Computed values

## α-cristobalite SiO2(101) with 4.9 single silanols per nm², band of the O-H stretch of OH bonded to Si (one mode per cell) at the reacting site after the step Zr-O-H* + HfCl4 → Zr-O-HfCl3* + HCl (earlier: ZrCl4 binds at O-H and loses Cl as HCl, then H2O replaces the grafted group's Cl with OH, releasing HCl (three times)), 1.6 nm² cell
r2SCAN+rVV10 results
remark: the product may have lower forms
mean bond length ⟨r⟩ of the stretching bonds: 0.962 Å
axial component of the bond's Cartesian interatomic force constant: 49.9 eV/Å²